DFT results

compound; symmetry; system; theory; remark; result; experiment
MoPd12; Im-3; -; GGA-PBEsol; -; "Poisson's ratio (Hill average) 0.364; longitudinal speed of sound in a polycrystal 4.795 km/s; transverse speed of sound in a polycrystal 2.215 km/s; elastic Debye temperature 300.5 K"; -
HfTeSe4; -; Br_Se (next to 2 Hf and 1 Te) in a sheet, 1 in 24; r²SCAN+rVV10; doubtful; work function 4.51 eV; -
Sc3InGaN5; Imm2; (010) surface, 9.0 Å film; r²SCAN; -; ionization potential 4.17 eV; -
FeC6N6H8O2; C2/m; S_O, 1 in 4; rVV10; -; "net spin moment of the cell 8 μB; largest spin moment on one atom 3.501 μB"; -
TaCo3; P6_3/mmc; -; HSE; -; density of states within about 0.4 eV of the Fermi level 0.525 states/eV per atom; -
Ru2Co3NiAl6; Pmmm; C_i^0, 24-atom cell; HISS; -; "density of states within about 0.4 eV of the Fermi level 0.189 states/eV per atom; spin polarisation near the Fermi level 2.46 %; net spin moment of the cell 6.144 μB; largest spin moment on one atom 1.310 μB"; -
MnAl; Pmma; -; r²SCAN; -; formation energy -0.31 eV per atom; MnAl (phase not stated): formation enthalpy -43.4 kJ/mol
IrNiAg5; Cm; -; r²SCAN; -; "density 11.90 g/cm³; mean distance to the nearest neighbour 2.721 Å; lattice constant a 9.500 Å; lattice constant b 2.737 Å; lattice constant c 8.513 Å; β of the conventional cell 95.11 °"; -